K2ZnGeS4 in No. 82
functional: r2SCAN meta-GGA
formation energy: -1.1 eV per atom

Sr2Mg14Cd3 in R-3m
functional: r2SCAN, for the best-conducting or the mean polarisation
energy of the lowest plasmon for the best-conducting or the mean polarisation: 10.11 eV

YbHfO3 in No. 62
functional: r2SCAN meta-GGA
volume: 13 Å³ per atom

BaNi2Al9 in No. 191
functional: r2SCAN meta-GGA
density: 3.86 g/cm³
energy above competing phases: -10 meV/atom
cohesive energy: 4.04 eV/atom
states at Fermi level: 0.32 per eV per atom
observed: density 3.8 g/cm³ (single crystal, measured density)

CsNbMoO6 in No. 9
functional: r2SCAN meta-GGA
electronic permittivity by r2SCAN: 4.61

CaYCdIn in No. 216
functional: r2SCAN meta-GGA
volume: 27 Å³ per atom

PbInTe2 in R-3m
functional: DFT (PBE)
density: 7.22 g/cm³
energy above competing phases: 58 meV/atom
cohesive energy: 2.84 eV/atom
states at Fermi level: 0.53 per eV per atom

LiLaBiSb in Cmcm
functional: r2SCAN+rVV10
formation energy: -0.8 eV per atom